Computed values

plumboselite (Pb3SeO5) (Cmc21); HISS; computed direct band gap: 3.913 eV
AgCsTeS3 (No. 14); DFT-HSE06; computed direct band gap: 2.603 eV
Ag2BaSiSe2Te2(110) surface (No. 42), 3.6 Å thick; DFT-r2SCAN; computed direct band gap: 2.192 eV
AuHS (Aem2), sheet, 1 layer; vdW-DF3-opt2; computed direct band gap: 1.719 eV
AgBr, (110)-oriented slab, roughly 14 angstroms thick; HSEsol; computed direct band gap: 2.042 eV
InAl4P4As (R3m); optB86b-vdW; computed direct band gap: 1.972 eV
Cs2SbOF5 (I4mm); HISS; computed direct band gap: 6.147 eV
CdZn3Te4 (Cm); DFT-HSE06; computed direct band gap: 1.868 eV
Ag2SrTe2(11-20) surface (No. 164), 9.3 Å thick; r2SCAN+rVV10; computed direct band gap: 1.656 eV
TlAsTe2 (R3m), (11-20) surface, 6.2 Å film; DFT-PBEsol; computed direct band gap: 0.458 eV
Ge2Bi2Se5 (No. 164), nanosheet, 2L; DFT-HSE06; computed direct band gap: 0.880 eV
Sc3Ga2N5 (Immm), (010) surface, 4.4 Å film; DFT-HSE06; computed direct band gap: 2.375 eV